Simulation summary

HSE06 (partly with r²SCAN force constants) + T-matrix and Boltzmann transport predicts that Al-site Pt in wurtzite AlN (space group P6₃mc) (1×10²⁰ cm⁻³ defects in the -3 charge state, Pt displaced from the lattice site on relaxation, without phonon–carrier scattering) (remark: the same calculation in r2SCAN missed its lab check on dopants that give free carriers; the defect's scattering is probably a little low) has an average defect scattering rate of 2 THz phonons from the force-constant difference alone of 1.1 ns⁻¹, an average defect scattering rate of 3 THz phonons from the force-constant difference alone of 7.1 ns⁻¹, an average defect scattering rate of 4 THz phonons from the force-constant difference alone of 54 ns⁻¹, an average defect scattering rate of 6 THz phonons from the force-constant difference alone of 180 ns⁻¹, an average defect scattering rate of 8 THz phonons from the force-constant difference alone of 210 ns⁻¹ and an average defect scattering rate of 12 THz phonons from the force-constant difference alone of 190 ns⁻¹.

PBEsol (partly with r²SCAN force constants) + T-matrix and Boltzmann transport gives interstitial O in zinc-blende GeSi (ordered structure, neutral charge state, defect concentration 1×10²⁰ cm⁻³) (remark: the same calculation in r2SCAN missed its lab check; from a small supercell, whose images affect the defect strongly; the real, disordered material conducts heat much less well; rough, as an atom is too loosely held to be harmonic) an average defect scattering rate of 0.5 THz phonons from the force-constant difference alone of 0.0034 ns⁻¹, an average defect scattering rate of 1 THz phonons from the force-constant difference alone of 1.4 ns⁻¹, an average defect scattering rate of 1.5 THz phonons from the force-constant difference alone of 3.3 ns⁻¹, an average defect scattering rate of 2 THz phonons from the force-constant difference alone of 12 ns⁻¹, an average defect scattering rate of 3 THz phonons from the force-constant difference alone of 40 ns⁻¹ and an average defect scattering rate of 4 THz phonons from the force-constant difference alone of 31 ns⁻¹.